DFT results

Compound, Space group, Functional, Result
Ba6Ga5O, R-3c, r2SCAN, n(Ba 5p) per atom summed over filled states 5.9; centroid of the occupied Ba 5p PDOS (EF = 0) -14.27 eV; n(Ga 4s) per atom summed over filled states 1.3; centroid of the occupied Ga 4s PDOS (EF = 0) -5.63 eV; n(Ga 4p) per atom summed over filled states 2.6; centroid of the occupied Ga 4p PDOS (EF = 0) -1.80 eV
YbCr2Si2, I4/mmm, r2SCAN, n(Yb 5d) per atom summed over filled states 2.1; centroid of the occupied Yb 5d PDOS (EF = 0) -3.48 eV; n(Yb 4f) per atom summed over filled states 13.6; centroid of the occupied Yb 4f PDOS (EF = 0) -0.68 eV; n(Cr 3d) per atom summed over filled states 5.0; centroid of the occupied Cr 3d PDOS (EF = 0) -1.98 eV
C6H10CuLi2O11, P-1, r²SCAN+rVV10, n(O 2p) per atom summed over filled states 4.8; normalized first moment of the occupied O 2p projected density of states about the VBM -3.84 eV
LiAgThTe3, Cmcm, r²SCAN+rVV10, n(Ag 4d) per atom summed over filled states 9.8; normalized first moment of the occupied Ag 4d projected density of states about the VBM -4.42 eV; n(Th 6d) per atom summed over filled states 2.5; n(Th 5f) per atom summed over filled states 0.6; normalized first moment of the occupied Th 5f projected density of states about the VBM -1.26 eV; n(Te 5s) per atom summed over filled states 1.8
Li2ZnH4, Pnma, r2SCAN, n(Zn 3d) per atom summed over filled states 10; normalized first moment of the occupied Zn 3d projected density of states about the VBM -5.52 eV; n(H 1s) per atom summed over filled states 1.6; normalized first moment of the occupied H 1s projected density of states about the VBM -2.28 eV
AgAuSn6, R-3, r2SCAN, n(Sn 5p) per atom summed over filled states 2.4; centroid of the occupied Sn 5p PDOS (EF = 0) -3.15 eV
AuGaSn, P-1, r2SCAN, n(Au 5d) per atom summed over filled states 9.5; centroid of the occupied Au 5d PDOS (EF = 0) -5.42 eV; n(Ga 4s) per atom summed over filled states 1.3; centroid of the occupied Ga 4s PDOS (EF = 0) -6.36 eV; n(Ga 4p) per atom summed over filled states 2.1; centroid of the occupied Ga 4p PDOS (EF = 0) -3.90 eV
Tl2AgHg2Br8, C2/m, r²SCAN+rVV10, n(Tl 6s) per atom summed over filled states 2.0; centroid of the occupied Tl 6s PDOS (EF = 0) -4.00 eV; n(Tl 6p) per atom summed over filled states 0.8; n(Ag 4d) per atom summed over filled states 9.6; centroid of the occupied Ag 4d PDOS (EF = 0) -3.77 eV; n(Hg 5d) per atom summed over filled states 9.9
C3H7N5O6, P-1, r²SCAN+rVV10, n(C 2p) per atom summed over filled states 1.8; normalized first moment of the occupied C 2p projected density of states about the VBM -6.09 eV; n(H 1s) per atom summed over filled states 0.4; normalized first moment of the occupied H 1s projected density of states about the VBM -8.02 eV; n(O 2p) per atom summed over filled states 4.6; normalized first moment of the occupied O 2p projected density of states about the VBM -3.49 eV
YPd6Ge4, P-6m2, r2SCAN, n(Y 4d) per atom summed over filled states 2.1; centroid of the occupied Y 4d PDOS (EF = 0) -2.87 eV; n(Pd 4d) per atom summed over filled states 9.3; centroid of the occupied Pd 4d PDOS (EF = 0) -3.80 eV; n(Ge 4s) per atom summed over filled states 1.4; centroid of the occupied Ge 4s PDOS (EF = 0) -9.45 eV
Sc3InO2, Pmmn, r2SCAN, n(Sc 3d) per atom summed over filled states 1.5; centroid of the occupied Sc 3d PDOS (EF = 0) -3.56 eV; n(In 5s) per atom summed over filled states 1.3; centroid of the occupied In 5s PDOS (EF = 0) -5.89 eV; n(In 5p) per atom summed over filled states 2.8; centroid of the occupied In 5p PDOS (EF = 0) -1.89 eV
Ba2CuWO6, I4/mmm, r2SCAN, n(O 2p) per atom summed over filled states 5.1; normalized first moment of the occupied O 2p projected density of states about the VBM -2.62 eV
ZrPd6Pt, P4/mmm, r2SCAN, n(Zr 4d) per atom summed over filled states 2.7; centroid of the occupied Zr 4d PDOS (EF = 0) -3.11 eV; n(Pd 4d) per atom summed over filled states 9.3; centroid of the occupied Pd 4d PDOS (EF = 0) -2.77 eV; n(Pt 5d) per atom summed over filled states 9.1; centroid of the occupied Pt 5d PDOS (EF = 0) -2.51 eV
Pt8ZnB2, C2/m, r2SCAN, n(Pt 5d) per atom summed over filled states 9.0; centroid of the occupied Pt 5d PDOS (EF = 0) -3.43 eV; n(Zn 3d) per atom summed over filled states 10; centroid of the occupied Zn 3d PDOS (EF = 0) -7.25 eV; n(B 2p) per atom summed over filled states 2.4; centroid of the occupied B 2p PDOS (EF = 0) -5.47 eV
Ni5PdTe12, C2/m, r²SCAN+rVV10, n(Ni 3d) per atom summed over filled states 8.8; centroid of the occupied Ni 3d PDOS (EF = 0) -2.65 eV; n(Pd 4d) per atom summed over filled states 9.1; centroid of the occupied Pd 4d PDOS (EF = 0) -4.09 eV; n(Te 5s) per atom summed over filled states 1.9; centroid of the occupied Te 5s PDOS (EF = 0) -11.79 eV
Ba3Ag3Sn, C2/m, r2SCAN, n(Sn 5p) per atom summed over filled states 3.9; centroid of the occupied Sn 5p PDOS (EF = 0) -1.42 eV